Simulation summary

- Zn₂GeSiP₄ [I-4, #82]: HSE06 mean electron effective mass 0.55 electron masses